Formula & Space group & Method & Result \\
\hline
Cs3AuI2 & I4/mmm & GGA-PBEsol & bulk modulus 10 GPa \\
TlInPd2F6 & Fm-3m & MS0 & volume 15.8 Å³ per atom \\